Calculated properties

Crystal  Symmetry  System  Method  Remark  Result
CdCl6NaRbSn  R3  -  r2SCAN+rVV10  -  electron effective mass 0.55 m_0
Al3GaN5Y  Imm2  (100) plane strained biaxially by +0.5%  PBEsol  without LO-TO splitting  highest optical phonon frequency at Γ 766 cm-1